Formula & Symmetry & System & measured & Functional & Remark & Result \\
\hline
In₅GaP₆ & C2 & (1 0 0) face, 18.5 Å thick film & - & DFT-r2SCAN & - & computed smallest direct gap 1.393 eV \\
Ti₂V₂GeSi & P4mm & neutral point defect Va_Ti (next to 1 Ge and 4 Si), cell size N_atoms = 24 & - & DFT-PBEsol & - & density of states within about 0.4 eV of the Fermi level 0.724 states/eV per atom \\
Ga₂AlAsTe₃ & Cm & (0 1 0) face, 10.2 Å thick film & - & HSE03 & - & computed band gap 1.1 eV \\
Tl4InBr5 & I4/m & (100) surface, 5.2 Å film & - & DFT-r2SCAN & - & ionization energy 5.5 eV \\
Pt₂B & P6₃/mmc & (101̄1) face, 7.3 Å thick film & - & DFT-PBEsol & - & work function 5.4 eV \\
MnCu2Zn6 & C2/m & (001) surface, 11.3 Å film & - & r2SCAN+rVV10 & not the ground state; doubtful: it includes the strain energy of another functional's geometry & surface energy 1.5 J/m2 \\
Zr₄NbGa₃ & I4/mcm & point defect Ta_Zr, with 12.5% tantalum & - & DFT-PBEsol & - & density of states within about 0.4 eV of the Fermi level 0.898 states/eV per atom \\
FeCo₆Pd & P3m1 & (112̄0) face, 5.0 Å thick film & - & EAM (force field) & - & surface energy 2.1 J/m2 \\
sigma-Ni₂P₂O₇ & - & neutral point defect V_Ni, cell size N_atoms = 44 & - & DFT-r2SCAN & not the ground state & net spin moment of the cell 15.94 μB; largest spin moment on one atom 1.921 μB \\
TlTaF6 & Fm-3m & (001) surface, 9.4 Å film & - & DFT-r2SCAN & - & surface energy 0.0 J/m2 \\
Sr₂SiO₄ & Fddd & (0 1 0) face, 5.1 Å thick film & - & DFT-r2SCAN & - & surface energy 0.7 J/m2 \\
orthorhombic LaTiO3 & Pnma & (100) surface, 8.4 Å film & - & HISS & - & work function 3.0 eV \\
Ti₃Ta₂Ge₃ & P6₃/mcm & neutral point defect Cᵢ, cell size N_atoms = 32 & - & DFT-HSE06 & - & density of states within about 0.4 eV of the Fermi level 0.430 states/eV per atom \\
TiW₂CrN₂ & P4mm & (1 1 0) face, 4.2 Å thick film & - & PBEsol+DMFT & - & largest lasting moment of a d shell in the paramagnet 0.198 μB; largest instantaneous moment of a d shell 1.899 μB; mass enhancement of the quasiparticles 1.166 \\
BiSb2GaSe6 & - & neutral Sb vacancy (5-fold site) in a sheet, 20-atom cell, from the pure elements & - & DFT (LDA) & doubtful: it includes the strain energy of another functional's geometry & formation energy 1.4 eV \\
CsKMgPb & Ama2 & point defect Na_K, 1/8 substitution & - & r2SCAN+SOC & doubtful: it includes the strain energy of another functional's geometry & substitution energy 0.3 eV \\
Ta₂MoWIr₆Co₆ & Imm2 & - & - & MACE-MPA-0 (machine-learned potential) & - & transverse speed of sound in a polycrystal 2.895 km/s; elastic Debye temperature 403.8 K \\
La₂Ni₃Si₂ & C2/m & (1 0 0) face, 9.5 Å thick film & - & HISS+SOC & doubtful: it includes the strain energy of another functional's geometry & surface energy 1.2 J/m2 \\
Mg₃N₂ & R3̄c & (112̄0) face, 8.1 Å thick film & bulk Mg3N2 (anti-bixbyite, Ia-3): band gap = 2.8 eV & sX-LDA & - & computed smallest direct gap 0.892 eV \\
Sr₂AgZn & Amm2 & (0 1 0) face, 9.1 Å thick film & - & optB88-vdW & - & density of states within about 0.2 eV of the Fermi level 0.539 states/eV per atom \\
YAgSe₂ & P3̄m1 & (112̄0) face, 4.0 Å thick film & - & DFT (LDA) & doubtful: it includes the strain energy of another functional's geometry & surface energy 0.5 J/m2 \\
AgSn2As3 & Cc & (010) surface, 6.4 Å film & - & DFT-r2SCAN & doubtful & work function 4.8 eV \\
CsClF & I4/mmm & - & - & DFT-HSE06 & - & computed band gap 5.0 eV \\
HgZn₂SeTe₂ & P1 & neutral point defect V_Se (site 1 of 2), cell size N_atoms = 24 & - & DFT-HSE06 & - & computed widest gap near the Fermi level 1.323 eV; computed gap between filled and empty levels 1.323 eV \\
Sc2SbTe & R-3m & (11-20) surface, 6.2 Å film & - & DFT-r2SCAN & - & surface energy 1.0 J/m2 \\
YAlCO & R3̄m & (112̄0) face, 5.2 Å thick film & - & DFT (LDA) & - & ionization energy 3.6 eV \\
SrZn₂Ge₂ & P4/nmm & - & - & DFT-PBEsol & - & formation energy -0.4 eV/atom \\
Sc₈C₃Se₃O & R3̄m & point defect N_C, 1/6 substitution & - & DFT-HSE06 & - & density of states within about 0.4 eV of the Fermi level 0.306 states/eV per atom \\
Co₂PtNi₃ & C2/m & neutral point defect V_Pt, vs. pure elements, 36 atoms/cell & - & DFT-PBEsol & - & formation energy 2.2 eV \\
thortveitite-type In₂Si₂O₇ & - & point defect Rh_Si, 1/6 substitution & - & DFT-PBEsol & - & computed widest gap near the Fermi level 0.648 eV; computed gap between filled and empty levels 0.648 eV \\
Y₂Zn₂In & P4/mbm & point defect Lu_Y, 1/12 substitution & - & r2SCAN+D3(BJ) & - & density of states within about 0.4 eV of the Fermi level 0.652 states/eV per atom \\
Ba2PtAuAl4 & Amm2 & - & - & DFT-HSE06 & - & density of states within about 0.2 eV of the Fermi level 0.437 states/eV per atom \\